When In2N3Sc in Cc, #9 is calculated with PBE (remark: doubtful), the reciprocal of the direction-averaged inverse hole effective mass is 1.198 m0.